First-principles data

Within transition-state theory on rev-vdW-DF2//r²SCAN+rVV10, the reaction Hf(NMe2)4 → Hf(NMe2)3* + NMe2* (Hf(NMe2)4 = tetrakis(dimethylamido)hafnium) at a full inhibitor layer of aniline (bound by aniline → C6H6N* + ½ H2; 3.5 per nm²) on (110) face of tungsten with a half monolayer of atomic oxygen adsorbed in threefold hollow positions (2×1 periodicity) (lateral cell area 1.70 nm², under 10 Pa of gas) (remark: not checked against measurements; from a constrained structure, not a true saddle; the inhibitors move aside, over an unknown barrier; with estimated vibrations) is found to have a log10 of the forward rate constant from the adsorbed state (s⁻¹) at 250 °C of -16.8.
The reaction Hf(NMe2)4 → HfC8H24N4(H)* (in which the surface's O-H bond parts, with what it took from the surface in brackets; Hf(NMe2)4 = tetrakis(dimethylamido)hafnium) at a full inhibitor layer of 1,2-ethanedithiol (bound by ethanedithiol + OH* → C2H5S2* + H2O; 3.3 per nm²) on non-crystalline HfO2 with 6.7 surface OH groups per square nanometer (lateral cell area 1.19 nm², under 10 Pa of gas) was studied in transition-state theory on HSE06-D3(BJ)//r²SCAN+rVV10 (remark: not checked against measurements; one patch of a glass that a learned potential made; with estimated vibrations), where its log10 of the forward rate constant from the adsorbed state (s⁻¹) at 250 °C equals 7.0.
Within transition-state theory on optB88-vdW//r²SCAN+rVV10, the reaction [C4H9S]* + Ru(C6H6)(chd) → [C4H9S]Ru(C6H6)* + chd (Ru(C6H6)(chd) = (benzene)(1,3-cyclohexadiene)ruthenium) at a full inhibitor layer of butanethiol (bound by BuSH → C4H9S* + ½ H2; 6.1 per nm²), less one molecule per cell, on clean Cu(111) surface (lateral cell area 1.48 nm², under 10 Pa of gas) (remark: not checked against measurements; from a constrained structure, not a true saddle; its electronic state is in doubt; with estimated vibrations) is found to have a log10 of the forward rate constant from the adsorbed state (s⁻¹) at 250 °C of -26.1.
Within transition-state theory on ωB97M-V//r²SCAN+rVV10, the reaction Ru(tmm)(CO)3 → Ru(tmm)(CO)2* + CO (Ru(tmm)(CO)3 = tricarbonyl(trimethylenemethane)ruthenium) at a full inhibitor layer of octylphosphonic acid (bound by OctPO3H2 + OH* → PC8H18O3* + H2O; 4.1 per nm²) on non-crystalline SiO2 with 4.1 surface OH groups per square nanometer (lateral cell area 1.45 nm², under 10 Pa of gas) (remark: not checked against measurements; from a constrained structure, not a true saddle; one patch of a glass that a learned potential made; the slab has a lower form; with estimated vibrations) is found to have a log10 of the forward rate constant from the adsorbed state (s⁻¹) at 250 °C of -45.4.
The reaction Hf(NMe2)4 → C8H23HfN4* + H* (by C-H scission; Hf(NMe2)4 = tetrakis(dimethylamido)hafnium) at a full inhibitor layer of 1,2-ethanedithiol (bound by ethanedithiol → C2H5S2* + ½ H2; 3.2 per nm²), less one molecule per cell, on clean Ru(0001) surface (lateral cell area 1.57 nm², under 10 Pa of gas) was studied in transition-state theory on rev-vdW-DF2//r²SCAN+rVV10 (remark: not checked against measurements; with estimated vibrations), where its log10 of the forward rate constant from the adsorbed state (s⁻¹) at 250 °C equals 1.9.
The reaction [C6H6N]* + Mo(MeCp)(CO)2(NO) → [C6H6N]Mo(MeCp)(CO)(NO)* + CO (Mo(MeCp)(CO)2(NO) = dicarbonyl(methylcyclopentadienyl)(nitrosyl)molybdenum) at a full inhibitor layer of aniline (bound by aniline → C6H6N* + ½ H2; 4.5 per nm²) on clean TiN(100) (lateral cell area 1.78 nm², under 10 Pa of gas) was studied in transition-state theory on rev-vdW-DF2//r²SCAN+rVV10 (remark: not checked against measurements; from a constrained structure, not a true saddle; its electronic state is in doubt; with estimated vibrations), where its log10 of the forward rate constant from the adsorbed state (s⁻¹) at 250 °C equals -32.3.
Within transition-state theory on HSE06-D3(BJ)//r²SCAN+rVV10, the reaction N-H* + Mo(PhEt)2 → N-Mo(PhEt)(PhEt·H)* (Mo(PhEt)2 = bis(ethylbenzene)molybdenum) on amorphous Si3N4 surface with 4.3 F atoms and 4.3 NH groups per nm² (lateral cell area 1.16 nm², under 10 Pa of gas) (remark: r2SCAN+rVV10 missed its lab check on sticking probabilities; a lower path may exist; crowded by its periodic images; its edge-sharing tetrahedra may be unusually reactive; one patch of a glass that a learned potential made; the slab has a lower form; with estimated vibrations) is found to have a log10 of the forward rate constant from the adsorbed state (s⁻¹) at 250 °C of -10.0.
Within transition-state theory on HSE06-D3(BJ)//r²SCAN+rVV10, the reaction [C5H7O2]* + MoO2Cl2 → Cl* + [C5H7O2]MoO2Cl* at a full inhibitor layer of acetylacetone (enol) (bound by Hacac + OH* → C5H7O2* + H2O; 3.6 per nm²), less one molecule per cell, on amorphous Al2O3 with 7.2 OH per nm² (1.11 nm² cell, gas at 10 Pa) (remark: not checked against measurements; a surface atom is drawn up, over an unknown barrier; from a constrained structure, not a true saddle; one patch of a glass that a learned potential made; the slab has a lower form; the top may be a constrained point on the way into the layer; with estimated vibrations) is found to have a log10 of the forward rate constant from the adsorbed state (s⁻¹) at 400 °C of 7.1.